Calculations on CuAu-I ordered InGaAs$_{2}$ (+1.5% [110] uniaxial strain) with PBE+D3(BJ) yield an energy relative to the unstrained cell of 0.983 meV/atom and a uniaxial stress, positive in tension of 0.847 GPa.

With PET-MAD-S 1.6 (machine-learned potential), we obtain for Ti$_{2}$VMoN$_{4}$ in Cm, no. 8 a lowest optical phonon at the zone centre (negative if imaginary) of 166.3 cm⁻¹.